DFT results

r2SCAN+rVV10 predicts that the reaction [C6H6N]* + Ru(tmm)(CO)3 → [C6H6N]Ru(tmm)(CO)2* + CO (Ru(tmm)(CO)3 = tricarbonyl(trimethylenemethane)ruthenium) at a full inhibitor layer of aniline (bound by aniline + OH* → C6H6N* + H2O; 2.3 per nm²), less one molecule per cell, on hydroxylated monoclinic ZrO2(-111), with 4.5 bridging OH per nm² (1.33 nm² cell) (remark: not checked against measurements; the separated products may be too high) has a reaction energy (from the separated reactants to the separated products) of 0.85 eV.